DFT results

Crystal	Symmetry	Method	Result
Sr$_3$GaRhO$_6$	R$\bar{3}$c, No. 167	DFT (r2SCAN)	second-order elastic constant C$_{11}$ 222 GPa; second-order elastic constant C$_{12}$ 85.0 GPa; second-order elastic constant C$_{13}$ 61.0 GPa; second-order elastic constant C$_{33}$ 283 GPa; second-order elastic constant C$_{44}$ 53.3 GPa; second-order elastic constant C$_{14}$ 10.2 GPa
BaAu2SnTe4	I222	r2SCAN+rVV10	second-order elastic constant C$_{44}$ 8.2 GPa; second-order elastic constant C$_{55}$ 12.2 GPa; second-order elastic constant C$_{66}$ 16.7 GPa
Rb$_2$PbCl$_6$	Fm$\bar{3}$m, No. 225	r2SCAN+rVV10	second-order elastic constant C$_{11}$ 26.0 GPa; second-order elastic constant C$_{12}$ 14.0 GPa; second-order elastic constant C$_{44}$ 12.2 GPa
CoInSb	F$\bar{4}$3m, No. 216	DFT (r2SCAN)	second-order elastic constant C$_{11}$ 144 GPa; second-order elastic constant C$_{12}$ 40.9 GPa; second-order elastic constant C$_{44}$ 35.0 GPa
Hf$_3$Ni$_2$Rh$_2$As$_4$	Pm, No. 6	DFT (r2SCAN)	second-order elastic constant C$_{46}$ 3.8 GPa
BS	P$\bar{3}$m1, No. 164	r2SCAN+rVV10	second-order elastic constant C$_{11}$ 312 GPa; second-order elastic constant C$_{12}$ 38.6 GPa; second-order elastic constant C$_{13}$ 8.6 GPa; second-order elastic constant C$_{33}$ 32.8 GPa; second-order elastic constant C$_{44}$ 6.3 GPa; second-order elastic constant C$_{14}$ -2.8 GPa
SiTeS	P21/c	r2SCAN+rVV10	second-order elastic constant C$_{11}$ 17.5 GPa; second-order elastic constant C$_{12}$ 8.7 GPa; second-order elastic constant C$_{13}$ 10.5 GPa; second-order elastic constant C$_{22}$ 32.8 GPa; second-order elastic constant C$_{23}$ 2.4 GPa; second-order elastic constant C$_{33}$ 41.8 GPa
FeNb$_4$S$_8$	P6$_3$/mmc, No. 194	DFT (r2SCAN)	second-order elastic constant C$_{11}$ 205 GPa; second-order elastic constant C$_{12}$ 58.9 GPa; second-order elastic constant C$_{13}$ 31.4 GPa; second-order elastic constant C$_{33}$ 114 GPa; second-order elastic constant C$_{44}$ 45.1 GPa
Mg$_3$Zn$_8$Sn	P3m1, No. 156	DFT (r2SCAN)	second-order elastic constant C$_{11}$ 111 GPa; second-order elastic constant C$_{12}$ 55.7 GPa; second-order elastic constant C$_{13}$ 53.8 GPa; second-order elastic constant C$_{33}$ 103 GPa; second-order elastic constant C$_{44}$ 18.1 GPa; second-order elastic constant C$_{14}$ 0.8 GPa
KAlH$_4$P$_4$O$_{14}$	P$\bar{1}$, No. 2	r2SCAN+rVV10	second-order elastic constant C$_{44}$ 38.3 GPa; second-order elastic constant C$_{55}$ 45.6 GPa; second-order elastic constant C$_{66}$ 26.4 GPa; second-order elastic constant C$_{14}$ 4.4 GPa; second-order elastic constant C$_{15}$ -13.6 GPa; second-order elastic constant C$_{16}$ -7.7 GPa
Ni(SO$_4$)$_2$	R3, No. 146	r2SCAN+U	second-order elastic constant C$_{11}$ 38.0 GPa; second-order elastic constant C$_{12}$ 11.8 GPa; second-order elastic constant C$_{13}$ 14.2 GPa; second-order elastic constant C$_{33}$ 38.7 GPa; second-order elastic constant C$_{44}$ 16.8 GPa; second-order elastic constant C$_{14}$ -0.4 GPa
C$_{12}$H$_{18}$BaN$_8$O$_{10}$	C2, No. 5	r2SCAN+rVV10	second-order elastic constant C$_{44}$ 13.0 GPa; second-order elastic constant C$_{55}$ 16.5 GPa; second-order elastic constant C$_{66}$ 12.9 GPa; second-order elastic constant C$_{15}$ 11.5 GPa; second-order elastic constant C$_{25}$ 2.4 GPa; second-order elastic constant C$_{35}$ 10.2 GPa
KEr$_2$Cu$_3$Se$_5$	Cmcm, No. 63	DFT (r2SCAN)	second-order elastic constant C$_{11}$ 116 GPa; second-order elastic constant C$_{12}$ 40.4 GPa; second-order elastic constant C$_{13}$ 16.6 GPa; second-order elastic constant C$_{22}$ 84.9 GPa; second-order elastic constant C$_{23}$ 24.7 GPa; second-order elastic constant C$_{33}$ 103 GPa
CoHf$_3$Se$_6$	R$\bar{3}$, No. 148	DFT (r2SCAN)	second-order elastic constant C$_{15}$ -9.4 GPa
Ni$_3$Pd$_3$Pt	R$\bar{3}$, No. 148	DFT (r2SCAN)	second-order elastic constant C$_{11}$ 283 GPa; second-order elastic constant C$_{12}$ 153 GPa; second-order elastic constant C$_{13}$ 136 GPa; second-order elastic constant C$_{33}$ 309 GPa; second-order elastic constant C$_{44}$ 64.5 GPa; second-order elastic constant C$_{14}$ -12.9 GPa
TiNbS4	C2/m	r2SCAN+rVV10	second-order elastic constant C$_{46}$ -17.8 GPa
CuC$_{10}$N$_2$H$_6$I$_4$Br$_2$	P$\bar{1}$, No. 2	r2SCAN+rVV10	second-order elastic constant C$_{24}$ 2.9 GPa; second-order elastic constant C$_{25}$ -0.2 GPa; second-order elastic constant C$_{26}$ -0.7 GPa; second-order elastic constant C$_{34}$ 2.7 GPa; second-order elastic constant C$_{35}$ -5.5 GPa; second-order elastic constant C$_{36}$ -3.6 GPa
Sr$_2$Al$_3$Si	Pmm2, No. 25	DFT (r2SCAN)	second-order elastic constant C$_{44}$ 30.9 GPa; second-order elastic constant C$_{55}$ 50.9 GPa; second-order elastic constant C$_{66}$ 31.5 GPa
Sr$_2$PdSn	Amm2, No. 38	DFT (r2SCAN)	second-order elastic constant C$_{11}$ 39.2 GPa; second-order elastic constant C$_{12}$ 27.9 GPa; second-order elastic constant C$_{13}$ 33.4 GPa; second-order elastic constant C$_{22}$ 52.9 GPa; second-order elastic constant C$_{23}$ 22.9 GPa; second-order elastic constant C$_{33}$ 60.5 GPa
YTi2Rh4Al	R-3m	DFT (r2SCAN)	second-order elastic constant C$_{11}$ 229 GPa; second-order elastic constant C$_{12}$ 148 GPa; second-order elastic constant C$_{13}$ 104 GPa; second-order elastic constant C$_{33}$ 125 GPa; second-order elastic constant C$_{44}$ 32.2 GPa; second-order elastic constant C$_{14}$ -28.1 GPa
CuHg$_2$InS$_4$	Pmn2$_1$, No. 31	DFT (r2SCAN)	second-order elastic constant C$_{44}$ 16.7 GPa; second-order elastic constant C$_{55}$ 16.7 GPa; second-order elastic constant C$_{66}$ 18.1 GPa
Y$_2$NiZn$_2$	C2/m, No. 12	DFT (r2SCAN)	second-order elastic constant C$_{44}$ 45.7 GPa; second-order elastic constant C$_{55}$ 37.2 GPa; second-order elastic constant C$_{66}$ 6.9 GPa; second-order elastic constant C$_{15}$ -1.6 GPa; second-order elastic constant C$_{25}$ 7.9 GPa; second-order elastic constant C$_{35}$ -4.5 GPa
LaFe$_2$AsN	Cmcm, No. 63	DFT (r2SCAN)	second-order elastic constant C$_{44}$ 74.8 GPa; second-order elastic constant C$_{55}$ 79.1 GPa; second-order elastic constant C$_{66}$ 76.9 GPa
VPtAl$_2$	P4/mmm, No. 123	DFT (r2SCAN)	second-order elastic constant C$_{11}$ 266 GPa; second-order elastic constant C$_{12}$ 97.1 GPa; second-order elastic constant C$_{13}$ 137 GPa; second-order elastic constant C$_{33}$ 178 GPa; second-order elastic constant C$_{44}$ 124 GPa; second-order elastic constant C$_{66}$ 101 GPa
La3Al4Si2	C2/m	DFT (r2SCAN)	second-order elastic constant C$_{46}$ -1.1 GPa
LiMoO$_2$(PO$_4$)	P2$_1$/c, No. 14	DFT (r2SCAN)	second-order elastic constant C$_{11}$ 225 GPa; second-order elastic constant C$_{12}$ 25.3 GPa; second-order elastic constant C$_{13}$ 41.5 GPa; second-order elastic constant C$_{22}$ 73.2 GPa; second-order elastic constant C$_{23}$ 26.4 GPa; second-order elastic constant C$_{33}$ 111 GPa
Ag$_6$Ga$_3$Al$_2$	R$\bar{3}$m, No. 166	DFT (r2SCAN)	second-order elastic constant C$_{11}$ 116 GPa; second-order elastic constant C$_{12}$ 92.8 GPa; second-order elastic constant C$_{13}$ 63.9 GPa; second-order elastic constant C$_{33}$ 169 GPa; second-order elastic constant C$_{44}$ 18.8 GPa; second-order elastic constant C$_{14}$ 7.6 GPa
Ta$_3$Nb$_2$W$_4$	C2/m, No. 12	DFT (r2SCAN)	second-order elastic constant C$_{11}$ 326 GPa; second-order elastic constant C$_{12}$ 187 GPa; second-order elastic constant C$_{13}$ 210 GPa; second-order elastic constant C$_{22}$ 377 GPa; second-order elastic constant C$_{23}$ 181 GPa; second-order elastic constant C$_{33}$ 320 GPa
LaCuGe$_2$	Cmcm, No. 63	DFT (r2SCAN)	second-order elastic constant C$_{11}$ 123 GPa; second-order elastic constant C$_{12}$ 66.4 GPa; second-order elastic constant C$_{13}$ 55.1 GPa; second-order elastic constant C$_{22}$ 153 GPa; second-order elastic constant C$_{23}$ 78.7 GPa; second-order elastic constant C$_{33}$ 127 GPa
Nb$_3$Ru$_3$Ir$_2$	Pmmm, No. 47	DFT (r2SCAN)	second-order elastic constant C$_{44}$ 166 GPa; second-order elastic constant C$_{55}$ 70.1 GPa; second-order elastic constant C$_{66}$ 147 GPa
BaCuCrTe$_3$	P2$_1$/m, No. 11	r2SCAN+rVV10	second-order elastic constant C$_{11}$ 44.8 GPa; second-order elastic constant C$_{12}$ 29.7 GPa; second-order elastic constant C$_{13}$ 32.8 GPa; second-order elastic constant C$_{22}$ 96.9 GPa; second-order elastic constant C$_{23}$ 22.5 GPa; second-order elastic constant C$_{33}$ 84.7 GPa
CaYIn	P6$_3$/mmc, No. 194	DFT (r2SCAN)	second-order elastic constant C$_{11}$ 94.3 GPa; second-order elastic constant C$_{12}$ 37.0 GPa; second-order elastic constant C$_{13}$ 17.4 GPa; second-order elastic constant C$_{33}$ 80.8 GPa; second-order elastic constant C$_{44}$ 34.4 GPa